{"formula": "Ir5V2Nb", "sg": "Amm2", "xc": "MS1", "calculated electronic band gap [eV]": 0.00}